{"formula": "trigonal SrMg2N2(10-11) on trigonal CaMg2N2(10-11), coincidence cell 3", "xc": "r2SCAN+rVV10", "work of separation W_sep [J/m²]": 2.06, "shortest nearest-neighbor distance across the interface [Å]": 2.14, "interface dipole (ID) [eV]": -0.556}
{"formula": "TiO2(101) [I4_1/amd] on c-BN(110)", "xc": "r2SCAN+rVV10", "work of separation W_sep [J/m²]": 1.39, "shortest nearest-neighbor distance across the interface [Å]": 1.51, "interface dipole (ID) [eV]": -1.37}
{"formula": "orthorhombic BaTiO3(100) on hexagonal MnTe(10-12)", "xc": "r2SCAN+rVV10", "work of separation W_sep [J/m²]": 0.640, "shortest nearest-neighbor distance across the interface [Å]": 2.16, "interface dipole (ID) [eV]": -0.560}
{"formula": "tetragonal LaOF(101) on hexagonal MoS2(0001)", "xc": "r2SCAN+rVV10", "work of separation W_sep [J/m²]": 0.363, "shortest nearest-neighbor distance across the interface [Å]": 2.93, "interface dipole (ID) [eV]": -0.183}
{"formula": "Fm-3m YH2(110) on F-43m ZnS(110)", "xc": "r2SCAN+rVV10", "remark": "this method failed a lab check: work of separation", "work of separation W_sep [J/m²]": 1.47}
{"formula": "cubic ZnSe(110) on monoclinic BaTi2O5(10-1)", "xc": "r2SCAN+rVV10", "work of separation W_sep [J/m²]": 0.870, "shortest nearest-neighbor distance across the interface [Å]": 1.98, "interface dipole (ID) [eV]": 0.626}
{"formula": "P63mc GaN(10-10) on Fm-3m ZrO2(111)", "xc": "r2SCAN+rVV10", "work of separation W_sep [J/m²]": 1.59, "shortest nearest-neighbor distance across the interface [Å]": 1.93, "interface dipole (ID) [eV]": 0.266}
{"formula": "cubic LiCl(100) on monoclinic InTaO4(110)", "xc": "r2SCAN+rVV10", "work of separation W_sep [J/m²]": 0.459, "shortest nearest-neighbor distance across the interface [Å]": 1.85, "interface dipole (ID) [eV]": 0.211}
{"formula": "cubic Si(110) on triclinic HfZrO4(001) [baddeleyite (001)]", "xc": "r2SCAN+rVV10", "work of separation W_sep [J/m²]": 1.85, "shortest nearest-neighbor distance across the interface [Å]": 1.70}
{"formula": "cubic TiN(100) on hexagonal BeO(10-10)", "xc": "r2SCAN+rVV10", "remark": "this method failed a lab check: work of separation", "work of separation W_sep [J/m²]": 0.839}
{"formula": "fcc Ag(110) on cubic CdS(110)", "xc": "r2SCAN+rVV10", "remark": "this method failed a lab check: work of separation", "work of separation W_sep [J/m²]": 1.09}
{"formula": "rutile RuO2(100) on trigonal Tm2O2S(0001)", "xc": "r2SCAN+rVV10", "remark": "this method failed a lab check: work of separation", "work of separation W_sep [J/m²]": 1.70}
{"formula": "tetragonal LaOBr(001) on tetragonal Pb2ZrTiO6(110) [perovskite (100)]", "xc": "r2SCAN+rVV10", "work of separation W_sep [J/m²]": 0.466, "shortest nearest-neighbor distance across the interface [Å]": 2.94, "interface dipole (ID) [eV]": -0.729}
{"formula": "R-3m Ti5Al2C3(0001) on P63mc GaN(10-10)", "xc": "r2SCAN+rVV10", "remark": "this method failed a lab check: work of separation", "work of separation W_sep [J/m²]": 3.93}
{"formula": "trigonal TiSe2(0001) on orthorhombic VB(010)", "xc": "r2SCAN+rVV10", "work of separation W_sep [J/m²]": 2.40, "shortest nearest-neighbor distance across the interface [Å]": 2.39, "contact potential difference [eV]": 1.51}
{"formula": "fcc Ag(110) on cubic CaO(100), coincidence cell 2", "xc": "r2SCAN+rVV10", "remark": "this method failed a lab check: work of separation", "work of separation W_sep [J/m²]": 0.681}